Relaxed structures from a DFT study of Zr on Al's site next to interstitial N in AlN (P63mc)

They can include metastable forms, forms that only their symmetry keeps from distorting, and reference structures, such as a clean host or a free molecule. Many lattices were held, and may come from another functional. Learned potentials proposed many of the starting structures, and made any amorphous part.

A supercell with the defect (79 Al, 81 N and 1 Zr atoms, charge -1, net moment 1 μB), relaxed in HSE06:
161
Lattice="-12.4285 0 0 6.2142 -5.3817 9.9579 -1.5536 13.4542 0" pbc="T T T"
Al -12.504 1.792 0.018
Al -3.092 1.799 0.008
Al -7.728 4.529 0.012
Al -10.903 9.785 0.038
Al -12.467 12.485 0.009
Al -9.371 12.554 0.026
Al -6.263 12.579 0.005
Al -6.003 1.912 0.188
N -7.461 0.948 0.361
N -10.891 -0.908 1.92
N -4.68 -0.882 1.909
N -1.557 -0.892 1.9
N -3.073 1.799 1.909
N -0.007 1.794 1.917
N -10.865 4.489 1.892
N -7.755 4.484 1.915
N -4.633 4.513 1.886
N -1.544 4.47 1.883
N -9.316 7.164 1.902
N -6.213 7.174 1.882
N -3.095 7.181 1.891
N 0.004 7.159 1.884
N -10.895 9.809 1.937
N -7.769 9.85 1.897
N -4.667 9.87 1.899
N -1.559 9.857 1.901
N -7.795 -1.013 1.99
N -9.375 1.809 2.078
N -6.043 1.903 2.1
Al -7.698 0.88 2.35
Al -10.905 0.875 2.548
Al -1.544 0.899 2.504
Al -9.319 3.61 2.546
Al -3.102 3.593 2.495
Al 0.01 3.587 2.491
Al -10.872 6.28 2.49
Al -7.763 6.285 2.497
Al -4.658 6.29 2.461
Al -1.538 6.261 2.453
Al -0.016 8.942 2.496
Al -9.322 8.96 2.498
Al -6.224 8.962 2.471
Al -3.112 8.975 2.476
Al -10.898 11.616 2.51
Al -7.778 11.638 2.509
Al -4.673 11.675 2.466
Al -1.564 11.652 2.487
Al -4.594 0.899 2.564
Al -6.172 3.657 2.572
N -4.674 6.273 4.337
N -1.518 6.254 4.329
N -9.343 -1.812 4.416
N -6.2 -1.809 4.407
N -3.107 -1.764 4.356
N -0.007 -1.8 4.386
N -7.74 0.892 4.357
N -4.623 0.895 4.444
N -1.545 0.909 4.4
N 1.539 0.88 4.435
N -9.314 3.612 4.43
N -3.105 3.599 4.398
N 0.013 3.588 4.392
N -7.766 6.287 4.395
N 1.557 6.281 4.392
N -9.325 8.964 4.398
N -6.23 8.957 4.361
N -3.121 8.97 4.382
N -0.014 8.956 4.393
N -6.203 3.636 4.453
Al -7.768 -0.893 4.941
Al -9.295 1.781 4.934
Al -6.208 1.804 4.949
Al -3.094 7.123 4.862
Al -4.701 9.896 4.903
Al -4.665 -0.894 4.983
Al -1.549 -0.888 4.963
Al 1.546 -0.912 4.998
Al -3.091 1.809 5.006
Al 0.006 1.799 4.997
Al -7.763 4.504 5.016
Al -4.646 4.517 5.029
Al -1.544 4.484 4.978
Al 1.556 4.492 4.998
Al -9.319 7.175 4.989
Al -6.2 7.17 4.978
Al -0.003 7.166 4.979
Al -7.77 9.857 4.985
Al -1.555 9.865 4.962
Al 1.545 9.854 4.984
N -3.058 7.063 6.681
N -3.177 -3.506 6.767
N -6.224 -3.597 6.876
N -0.031 -3.603 6.87
N 3.092 -3.598 6.88
N -7.77 -0.901 6.865
N -4.679 -0.872 6.873
N -1.534 -0.878 6.858
N 1.544 -0.91 6.894
N -6.214 1.809 6.867
N -3.096 1.807 6.898
N 0.007 1.802 6.891
N 3.113 1.792 6.859
N -7.771 4.492 6.903
N -4.649 4.519 6.916
N -1.54 4.471 6.876
N 1.553 4.491 6.893
N -9.322 7.172 6.889
N -6.203 7.162 6.872
N 0.002 7.176 6.879
Al -3.184 8.888 7.162
Al -3.109 -1.74 7.392
Al -7.761 0.898 7.442
Al -1.561 6.274 7.446
Al -6.216 -1.801 7.451
Al -0.011 -1.81 7.477
Al 3.11 -1.8 7.456
Al -4.667 0.919 7.454
Al -1.544 0.908 7.472
Al 1.564 0.897 7.451
Al -6.202 3.605 7.47
Al -3.109 3.607 7.484
Al 0.002 3.593 7.477
Al 3.108 3.583 7.462
Al -7.76 6.281 7.482
Al 1.549 6.285 7.482
Al -6.208 8.943 7.46
Al -0.021 8.97 7.478
Al 3.1 8.968 7.468
Al -4.604 6.368 7.565
N -3.895 8.351 8.702
N -3.081 -1.641 9.288
N -1.58 6.278 9.35
N -4.875 -4.573 9.355
N 1.588 -4.461 9.373
N 4.622 -4.489 9.365
N -6.206 -1.796 9.365
N 0.03 -1.763 9.379
N 3.114 -1.792 9.363
N -4.666 0.919 9.359
N -1.533 0.92 9.369
N 1.562 0.917 9.355
N 4.654 0.886 9.355
N -6.246 3.548 9.371
N -3.107 3.57 9.383
N -0.006 3.602 9.372
N 3.089 3.584 9.366
N -7.816 6.244 9.377
N 1.523 6.291 9.382
N -4.737 6.132 9.46
Zr -3.084 -3.634 9.906
Al -4.668 -0.856 9.944
Al 1.582 -0.862 9.948
Al 4.664 -0.9 9.944
Al -6.227 1.78 9.945
Al 0.01 1.814 9.946
Al 3.112 1.799 9.944
Al -3.099 1.79 9.957
Al -1.57 4.497 9.956
Al 1.543 4.495 9.952
Al 4.648 4.463 9.952
Al 3.087 7.175 9.956
